First-principles data

1. monoclinic BiSTe (C2/m): PET-OMAD-S (machine-learned potential) formation enthalpy -0.24 eV/atom
2. tetragonal intermetallic TaNb2W3 (P4/mmm): DFT-PBEsol formation enthalpy -0.07 eV/atom
3. monoclinic ordered CaHf0.5Zr0.5N2 (P2/m): MS-PBEl calculated Eg 0.76 eV
4. rhombohedral intermetallic Ca2Rh3Cu (R-3m): PET-OMat-S (machine-learned potential) bulk modulus 107 GPa
5. Sc3In2Al (P4/mmm): DFT-r2SCAN (remark: doubtful) resistivity ρ at 300 K 28.8 μΩ·cm
6. monoclinic ordered ZnS0.25Se0.25Te0.5 (Cm), uniaxial [010] strain of +3%: Stillinger-Weber (force field) average volume per atom 25.2 Å³ per atom
7. orthorhombic intermetallic VMnIrPt (Pmmm): WC (remark: doubtful) electronic density of states near the Fermi level (within about 0.2 eV) 0.636 states/eV per atom, average Fermi velocity 4.144 10⁵ m/s, spin polarisation near the Fermi level -21.20 %, highest spin moment of any atom 2.168 μB
8. rhombohedral RbCrF6 (rubidium chromium fluoride) (R-3), -1.2% (0001) biaxial strain: DFT-PBEsol magnetic moment per atom 0.12 μ_B/atom
9. trigonal BeMn3Te4 (beryllium manganese telluride) (P3m1), constrained to the BeCd3Te4 lattice: DFT-r2SCAN (remark: without LO-TO splitting) highest phonon wavenumber at q = 0 (without LO–TO splitting) 419 cm-1
10. triclinic AlGaO3SZn (P1): MS-PBEl (remark: doubtful: it includes the strain energy of another functional's geometry) formation enthalpy -1.72 eV/atom
11. hexagonal KLiS (potassium lithium sulfide) (P-6m2): r²SCAN+D3(BJ) average volume per atom 22.3 Å³ per atom
12. trigonal NaRhS2 (sodium rhodium sulfide) (P-3m1): DFT-PBEsol average volume per atom 17.6 Å³ per atom